| Crystal | Space group | Theory | Energy of formation [eV per atom] |
|---|---|---|---|
| BaSm2NiO5 (barium samarium nickel oxide) | Immm | r2SCAN | -3.00 |